r2SCAN+U gives BaPu2F8 [P-1] a calculated Eg^dir of 1.82 eV and a calculated Eg (with SOC) of 1.64 eV.

HSE06 hybrid DFT gives Ca2(CN2)F2 [P-3m1] a calculated Eg^dir of 5.39 eV and a calculated Eg (with SOC) of 5.38 eV.

HSE06 hybrid DFT predicts that Sr5CaTe6 [C2/m] has a calculated Eg^dir of 3.04 eV, a calculated Eg (with SOC) of 2.11 eV and a calculated direct band gap with SOC of 2.83 eV.

HSE06 hybrid DFT gives NaB(OH)4 [P21/c] a calculated Eg^dir of 7.15 eV and a calculated Eg (with SOC) of 7.15 eV.

HSE06 hybrid DFT gives Lu2NCl3 [C2/m] a calculated Eg^dir of 3.82 eV and a calculated Eg (with SOC) of 3.11 eV.

HSE06 hybrid DFT gives marcasite LiO2 [Pnnm] a calculated Eg^dir of 2.38 eV.

GW (G0W0@r2SCAN) gives Mg3Ti2O7 [Cmc21] a calculated Eg^dir of 5.13 eV, a Z factor at the valence band edge of 0.75 and a QP weight at the CBM of 0.74.

HSE06 hybrid DFT predicts that YCr(BO3)2 [R-3] has a calculated Eg^dir of 5.01 eV.

HSE06 hybrid DFT gives CsIrO4 [I41/a] a calculated Eg^dir of 2.32 eV.

HSE06 hybrid DFT gives Tl2CaNb2O7 [C2/m] a calculated Eg^dir of 3.40 eV, a calculated Eg (with SOC) of 2.44 eV and a calculated direct band gap with SOC of 3.40 eV.

r2SCAN+rVV10 predicts that C12H12CuN10O6 [P-1] has a calculated Eg^dir of 1.69 eV.

HSE06 hybrid DFT gives Mg2CdTe3 [Cc] a calculated Eg^dir of 2.71 eV, a calculated Eg (with SOC) of 2.42 eV and a calculated direct band gap with SOC of 2.42 eV.

HSE06 hybrid DFT gives BiNiSbO6 [P42nm] a calculated Eg^dir of 1.41 eV and a calculated Eg (with SOC) of 1.41 eV.

HSE06 hybrid DFT predicts that Sr2ZnRhO6 [I4/m] has a calculated Eg^dir of 1.27 eV.

HSE06 hybrid DFT gives K2Sc2USe6 [C2/m] a calculated Eg^dir of 2.40 eV.

r2SCAN+rVV10 gives C14H12Br2O6Zn [C2/c] a calculated Eg^dir of 3.65 eV.

HSE06 hybrid DFT gives CuAmOS [P4/nmm] a calculated Eg^dir of 1.30 eV.

HSE06 hybrid DFT predicts that Cu2MgO4 [I41/amd] has a calculated Eg^dir of 2.73 eV and a calculated Eg (with SOC) of 2.47 eV.

r2SCAN meta-GGA predicts that SrTi(AsO4)2 [P-3] has a calculated Eg^dir of 3.22 eV.

r2SCAN+U+rVV10 predicts that Li2TlCrBr6 [R3] has a calculated Eg^dir of 1.69 eV and a calculated Eg (with SOC) of 1.50 eV.

HSE06 hybrid DFT gives C14H15Cl2N3Zn [P-1] a calculated Eg^dir of 1.97 eV and a calculated Eg (with SOC) of 1.97 eV.

r2SCAN+U predicts that weberite-type Na2MgFeF7 has a calculated Eg^dir of 4.03 eV.

HSE06 hybrid DFT gives Rb3MoN3 [Cmcm] a calculated Eg^dir of 2.22 eV and a calculated Eg (with SOC) of 2.17 eV.

HSE06 hybrid DFT predicts that Li3Sc3TiS8 [R-3m] has a calculated Eg^dir of 1.87 eV and a calculated Eg (with SOC) of 1.83 eV.

HSE06 hybrid DFT gives Rb3Ag2HAs4O14 [P-1] a calculated Eg^dir of 2.35 eV.

HSE06 hybrid DFT predicts that ordered AlAs0.5P0.5 [P-4m2] has a calculated Eg^dir of 2.13 eV and a calculated Eg (with SOC) of 1.85 eV.

HSE06 hybrid DFT predicts that Ni(OH)F [R3m] has a calculated Eg^dir of 5.38 eV.

HSE06 hybrid DFT gives YAg3Se3 [P-31m] a calculated Eg^dir of 1.54 eV, a calculated Eg (with SOC) of 1.41 eV and a calculated direct band gap with SOC of 1.41 eV.

HSE06 hybrid DFT gives Ba6ZnCo5Si6O24 [P1] a calculated Eg^dir of 4.43 eV.

HSE06 hybrid DFT predicts that AuIn2S3Cl [R-3m] has a calculated Eg^dir of 1.04 eV, a calculated Eg (with SOC) of 0.97 eV and a calculated direct band gap with SOC of 0.97 eV.

HSE06 hybrid DFT predicts that MnGaNbO6 [P42nm] has a calculated Eg^dir of 2.41 eV.

HSE06 hybrid DFT gives NiAl2S4 [Imma] a calculated Eg^dir of 1.83 eV.